Calculated properties

At the ωB97M-V without VV10//ωB97X-D3(BJ) level, gaseous SiMe2(NHSiMe3) (name: dimethyl(trimethylsilylamido)silicon) shows a dipole moment of 0.86 D.
At the r2SCAN + T-matrix and Boltzmann transport level, substitutional F in Si (q = +1, F relaxed off-site, no electron–phonon scattering, defect density 1e20 cm⁻³) (remark: this method missed its lab check on dopants that give free carriers; rough, as an atom is too loosely held to be harmonic) shows a mean phonon-defect scattering rate from the mass change alone (1 THz) of 0.0027 ns⁻¹, a mean phonon-defect scattering rate from the mass change alone (1.5 THz) of 0.014 ns⁻¹, a mean phonon-defect scattering rate from the mass change alone (2 THz) of 0.049 ns⁻¹, a mean phonon-defect scattering rate from the mass change alone (3 THz) of 0.35 ns⁻¹, a mean phonon-defect scattering rate from the mass change alone (4 THz) of 2.2 ns⁻¹ and a mean phonon-defect scattering rate from the mass change alone (6 THz) of 6.8 ns⁻¹.
At the r2SCAN+rVV10 level, anatase TiO₂:Ga,Li (2 Ga replacing Ti, 2 interstitial Li, 8-formula-unit cell) (space group P1̄, lowest-energy configuration sampled, fully relaxed at zero pressure, a ≤ b in the parent anatase frame) (remark: this method missed its lab check) shows a soft-mode frequency along a of 116 cm-1, a soft-mode frequency along b of 200 cm-1, a soft-mode frequency along c of 136 cm-1, a soft-mode share of the ionic permittivity along a of 0.61, a soft-mode share of the ionic permittivity along b of 0.24 and a soft-mode share of the ionic permittivity along c of 0.11.
According to r2SCAN with half a core hole, an O atom (neighbours Ga at 1.91 Å (which has 4 O), Ga at 1.98 Å (4 O), In at 2.23 Å (5 O), In at 2.27 Å (5 O)) in In-Ga-O in the amorphous phase (In:Ga at. ratio 3:1) (pristine, quenched model 1, 1 eV broadening, energies calibrated against the measured ZnO peak) (remark: not checked against measurements; a learned potential made the glass) has a peak cross-section of the O K-edge absorption (1st of 2 peaks) of 1.20 Mb and a peak cross-section of the O K-edge absorption (2nd of 2 peaks) of 1.21 Mb.
According to rev-vdW-DF2//r2SCAN+rVV10, the reaction CoCp(CO)2 → Co(C5H5)(CO)* + CO* (dissociative adsorption) on adsorbate-free Mo(110) (A = 1.12 nm² per surface cell) (remark: not checked against measurements) has an adsorption energy before reaction (negative if bound) of -4.11 eV, a reaction energy (from the separated reactants to the product) of -4.18 eV and a reaction energy (from the separated reactants to the product, at the best site found) of -4.46 eV.
According to r2SCAN+rVV10, the reaction N-H* + Ru(EtCp)2 → N-Ru(EtCp)* + EtCpH (Ru(EtCp)2 = bis(ethylcyclopentadienyl)ruthenium) at a full inhibitor layer of butanoic acid (bound by nPrCOOH + NH2* → C4H7O2* + NH3; 4.3 per nm²) on amorphous Si₃N₄, surface groups: 4.3 NH₂/nm² + 4.3 NH/nm² (A = 1.16 nm² per cell) (remark: not checked against measurements; from a constrained structure, not a true saddle; its edge-sharing tetrahedra may be unusually reactive; one patch of a glass that a learned potential made; the slab has a lower form) has a transition-state energy (relative to the separated reactants) of 5.43 eV, an activation barrier (from the adsorbed state) of 6.27 eV and a shift of the transition-state energy by the inhibitor (inhibited less uninhibited surface, each at its best site) of 3.82 eV.
At the r2SCAN meta-GGA level, an O atom (bonded to 2 In and 2 Zn; 3.80 Å from the defect) at interstitial H (charge -1; as a hydroxyl; nearest metals Ga at 2.4 Å, Ga at 2.5 Å, Zn at 2.5 Å, Ga at 2.8 Å and In at 2.8 Å) in amorphous InGaZnO₄ quenched at 3 K/ps (remark: not checked against measurements; a learned potential made the glass; the structure isn't a minimum in HSE06; metals trap two of the electrons, and in HSE06 such forms are almost never as stable as charge +1; includes a lasting rearrangement of the glass; without the cell's charged background, about 0.2 eV higher per unit of positive charge; with the core hole its sign may differ) shows an initial-state O 1s binding-energy shift (relative to its element's mean in the defect-free film) of -0.05 eV and an initial-state O 1s binding-energy shift (relative to the same atom without the defect) of 0.04 eV.
At the r2SCAN+rVV10 level, the reaction aniline → NHPh* + H* (by N-H scission) on bare Ir(111) (1.02 nm² cell) shows a Bader charge of the reacting Ir atom at the transition state of 0.17 e, a Bader charge of the reacting N atom at the transition state of -1.02 e and a Bader charge of the reacting H atom at the transition state of 0.18 e.
According to r2SCAN on r2SCAN+rVV10 geometries, 2H-MoSe₂:V (P63/mmc, 12.5% Mo-site substitution, [V] = 2.0×10²¹ cm⁻³) (ordered uncharged dopants in a bulk layered crystal, r2SCAN+rVV10-optimized lattice of the undoped material, spin-orbit effects ignored) (remark: not checked against measurements) has a share of the conduction band edge on V of 14 % and a spin splitting of the conduction band edge (minority minus majority) of 0.057 eV.
According to PBEsol + dilute-defect thermodynamics, Zr on Si's site in ZrSi (Cmcm) (remark: not checked against measurements) has an effective (Arrhenius) formation energy at 300 °C (stoichiometric crystal) of 5.15 eV, an effective (Arrhenius) formation energy at 300 °C (0.2 at.% excess Si) of 8.11 eV and an effective (Arrhenius) formation energy at 300 °C (0.2 at.% excess Zr) of 0.27 eV.
According to ωB97M-V//ωB97X-D3(BJ), the gas-phase fragmentation of TiCl⁺ to Cl⁺ and neutral Ti (remark: not checked against measurements; a ground state's spin is unsure) has a dissociation energy at 0 K of 10.40 eV.
According to DD-r2SCAN, a silicon–oxygen divacancy in alpha-quartz SiO₂ (N↑ − N↓ equivalent to 0 μB at q = +2 and 1 μB at q = +1, higher-lying local minimum at q = +2) (remark: a lower electronic state was found; it has rearranged away from the named sites; one charge is never the lowest (negative U); an unsure charge correction; such values missed their lab check) has a vertical emission energy if radiative (electron capture at charge +2) of 3.76 eV and a vertical photoionization energy (hole release from charge +2) of 6.82 eV.
According to r2SCAN ΔSCF, a Ga atom (neighbours O at 1.85, 1.86, 1.91 and 1.92 Å; nearest metal Ga at 3.18 Å; 2.85 Å from the defect) at an O vacancy (charge +2; the missing O was bonded to 2 Ga and 1 Zn; nearest metals Ga at 2.0 Å, Zn at 2.4 Å, Ga at 2.9 Å, Ga at 3.0 Å and Ga at 3.1 Å) in Ga-Zn-O in the amorphous phase (Ga:Zn at. ratio 5:1) (remark: not checked against measurements; a learned potential made the glass; includes a lasting rearrangement of the glass; without the cell's charged background, about 0.2 eV higher per unit of positive charge) has a core-level Ga 2p binding-energy shift (relative to its element's mean in the defect-free film) of 0.79 eV.
According to RPBE-D3//r2SCAN+rVV10, OCH3 adsorbed on hydroxylated α-Al2O3(0001), with 15.3 bridging OH per nm² (coverage 0.73 per nm², intact) (remark: not checked against measurements) has an adsorption energy (negative if bound) of -0.56 eV.
According to ωB97M-V//PBE0-D3(BJ), the gas-phase reaction Sr(Me-amd)2 + H2O → Sr(OH)(Me-amd) + HMe-amd (Me-amd: N,N'-dimethylacetamidinato) (remark: not checked against measurements) has a reaction enthalpy at 298 K of 32.0 kJ/mol, a Gibbs energy of reaction at 298 K and 1 bar of 18 kJ/mol, a Gibbs energy of reaction at 500 K and 1 bar of 7 kJ/mol and a Gibbs energy of reaction at 700 K and 1 bar of -4 kJ/mol.
At the ωB97M-V//ωB97X-D3(BJ) level, the unimolecular decomposition Ca(OH)₂⁻ → OH + Ca(OH)⁻ in vacuum (remark: not checked against measurements) shows a dissociation energy at 0 K of 4.06 eV.